Computed values

| formula | space group | system | expt. | theory | remark | net magnetic moment [μB/atom] |
|---|---|---|---|---|---|---|
| hexagonal Co2Fe | #187 | +2.4% (0001) biaxial strain, out-of-plane dimension fixed | - | DFT (PBEsol) | - | 1.80 |
| monoclinic CuNa2F4 | #14 | (100) biaxial strain, ε = +0.75% | - | DFT (PBEsol) | - | 0.14 |
| hexagonal ReWS4 | #187 | - | - | optB88-vdW | - | 0.07 |
| cubic TiCoLa2O6 | #225 | - | - | rVV10+U | - | 0.10 |
| tetragonal TaVBa2O6 | #123 | - | - | r2SCAN meta-GGA | - | 0.19 |
| monoclinic Mn2Na2O3F2 | #12 | - | - | PBE+U | - | 0.89 |
| hexagonal Cr3SnNa2O8 | #186 | - | - | PBE+U | - | 0.57 |
| trigonal NbTiCrN3 | #156 | - | - | DFT (PBEsol) | - | 0.37 |
| monoclinic CrBiO2F2 | #15 | - | - | PBE+U | - | 0.00 |
| rhombohedral MoV2NbS6 | #146 | - | - | r2SCAN meta-GGA | doubtful: it relaxed to a cell whose proportions differ from the given one's by over 8% | 0.46 |
| MnFeCr4S8 | F-43m | - | - | DFT (PBE) | not the ground state | 1.45 |
| CoNi3 | Cmmm | +2% biaxial strain in the (001) plane, other dimensions held | unstrained CoNi3 (Fm-3m): saturation moment per atom 0.9 μB (extrapolated to 0 K and infinite field, magnetic induction) | DFT (PBEsol) | - | 0.93 |